Computed values

K2Hg3Ge2S8 (#5) by DFT (PBEsol) => smallest first-neighbour distance of sulfur 2.183 Å, longest S bond length in the first coordination shell 2.441 Å
TaMo3S7Te (#8) by r2SCAN+D3(BJ) => smallest first-neighbour distance of sulfur 2.394 Å, longest S bond length in the first coordination shell 2.455 Å
SnWS4 (#10) by rev-vdW-DF2 => smallest first-neighbour distance of sulfur 2.377 Å, longest S bond length in the first coordination shell 2.660 Å
Ga2TeS (Ima2) by DFT (PBE) (remark: doubtful) => smallest first-neighbour distance of sulfur 2.336 Å, longest S bond length in the first coordination shell 2.336 Å
ordered HfS0.5SeTe0.5 (#8) by PBE+D3(BJ) => smallest first-neighbour distance of sulfur 2.530 Å, longest S bond length in the first coordination shell 2.555 Å
SiS2 (silicon(IV) sulfide) (#14) by PBE+D3(BJ) => smallest first-neighbour distance of sulfur 2.136 Å, longest S bond length in the first coordination shell 2.147 Å
NbSnS4 (C2/m) by PBE+D3(BJ) => smallest first-neighbour distance of sulfur 2.462 Å, longest S bond length in the first coordination shell 2.635 Å
Cd3HgZn2S6 (#8) by DFT (r2SCAN) => smallest first-neighbour distance of sulfur 2.339 Å, longest S bond length in the first coordination shell 2.589 Å
Co2NiSn2S2 (#12) by DFT (PBEsol) => smallest first-neighbour distance of sulfur 2.143 Å, longest S bond length in the first coordination shell 2.152 Å
ordered InTe0.25Se0.375S0.375 (#6) by PBE+D3(BJ) => smallest first-neighbour distance of sulfur 2.530 Å, longest S bond length in the first coordination shell 2.571 Å
Ba2LaNbS6 (#12) by DFT (PBE) => smallest first-neighbour distance of sulfur 2.462 Å, longest S bond length in the first coordination shell 2.464 Å
Ti5S8 (#12) by DFT (r2SCAN) => smallest first-neighbour distance of sulfur 2.380 Å, longest S bond length in the first coordination shell 2.492 Å
Li3V3S5Se (#8) by DFT (PBEsol) => smallest first-neighbour distance of sulfur 2.229 Å, longest S bond length in the first coordination shell 2.660 Å
SnSSe (#8) by r2SCAN+D3(BJ) => smallest first-neighbour distance of sulfur 2.572 Å, longest S bond length in the first coordination shell 2.607 Å
ordered W0.25Mo0.75S2 (#8) by PBE+D3(BJ) => smallest first-neighbour distance of sulfur 2.399 Å, longest S bond length in the first coordination shell 2.407 Å
Ta2WS6 (#8) by PBE+D3(BJ) => smallest first-neighbour distance of sulfur 2.418 Å, longest S bond length in the first coordination shell 2.460 Å